Calculations on CaMg5Ag6 (Immm) with r2SCAN meta-GGA yield a resistivity–mean free path product along the worst axis of 15.3 ×10⁻¹⁶ Ω m². With r2SCAN meta-GGA, we obtain for Ti2CS (P63/mmc) a resistivity–mean free path product along the worst axis of 36.4 ×10⁻¹⁶ Ω m². With r2SCAN meta-GGA, we obtain for monoclinic Bi1 Mg3 Sc4 (C2/m) a resistivity–mean free path product along the worst axis of 29.6 ×10⁻¹⁶ Ω m². With r2SCAN+rVV10, we obtain for trigonal S2 Se4 Ta2 Ti1 (P3m1) a resistivity–mean free path product along the worst axis of 161 ×10⁻¹⁶ Ω m² and a charge-current spin polarization P_j of 12 %. Calculations on tetragonal Fe4 Rh1 (I4/m) with r2SCAN meta-GGA yield a resistivity–mean free path product along the worst axis of 12.3 ×10⁻¹⁶ Ω m² and a charge-current spin polarization P_j of 56 %. With r2SCAN meta-GGA, we obtain for monoclinic Ag1 Au3 Pt1 (C2/c) a resistivity–mean free path product along the worst axis of 15.0 ×10⁻¹⁶ Ω m². Calculations on Ba3In2Al3 (P63/mmc) with r2SCAN meta-GGA yield a resistivity–mean free path product along the worst axis of 42.9 ×10⁻¹⁶ Ω m². With r2SCAN+U, we obtain for monoclinic As1 Mn1 O6 Pt1 (C2/c) a resistivity–mean free path product along the worst axis of 717 ×10⁻¹⁶ Ω m² and a charge-current spin polarization P_j of 100 %.